## Te8S [C2], temperature: 600, bands: hse06, carriers: holes, doping: 19
r2SCAN's bands fitted to HSE06's (with spin-orbit coupling) results
Eg used (HSE06+SOC): 0.91 eV